[DFT (PBEsol)] Rb4Au7Sn2 (R-3m): formation energy per atom = -0.29 eV atom⁻¹
[DFT (PBEsol)] ordered In0.5Al1.5O3 (No. 146), neutral oxygen interstitial (O(i)), 40-atom supercell, referenced to the pure elements (remark: doubtful: it includes the strain energy of another functional's geometry): energy of formation = 2.18 eV
[DFT-LDA] In4AlP3SbAs (No. 6): formation energy per atom = -0.18 eV atom⁻¹
[DFT-LDA] Cs3ZnBr5 (No. 140), aluminum dopant on a zinc site (AlZn), substitution level 1/4: total spin moment per cell = 0.999 μ_B, largest on-site spin moment = 0.351 μ_B